First-principles data

Ba3ZnO4 [R-3c] | DFT-HSE06 | calculated lowest direct bandgap 3.50 eV | calculated Eg (with SOC) 3.46 eV
thiourea (CH4N2S) [Pnma] | DFT-HSE06 | calculated lowest direct bandgap 4.46 eV